superlattice of alternating (111) layers of rock-salt SrO and BaO, alternating 1 and 1 cation planes, zero stress | GGA-PBEsol (remark: not checked against measurements) | energy relative to 0.5 rock-salt SrO + 0.5 rock-salt BaO 39.5 meV per formula unit